formula; case; method; remark; highest harmonic vibrational wavenumber of the guest in the rigid glass [cm⁻¹]; 2nd highest harmonic normal-mode frequency of the gas species with the glass network fixed [cm⁻¹]; 3rd highest harmonic frequency from the guest-only partial Hessian [cm⁻¹]; 4th highest harmonic vibrational wavenumber of the guest in the rigid glass [cm⁻¹]; 5th highest harmonic vibrational wavenumber of the guest in the rigid glass [cm⁻¹]; 6th highest harmonic vibrational wavenumber of the guest in the rigid glass [cm⁻¹]
GeO2 in the amorphous state; one H2O molecule, at one cell's lowest site, centred 2.4 Å from the nearest atom of the undisturbed glass, closest contact H to O 1.77 Å, at rest; r2SCAN+rVV10; a learned potential made the glass; 3760; 3330; 1590; 850; 590; 410
amorphous SiO2 with one OH group to six Si (modelled as Si36O75H6); one Cl2 molecule, at one cell's lowest site, centred 2.83 Å from the nearest atom of the undisturbed glass, closest contact Cl to O 2.58 Å, at rest; r2SCAN+rVV10; the glass is a bond-switching model; 510; 160; 140; 110; 100; 50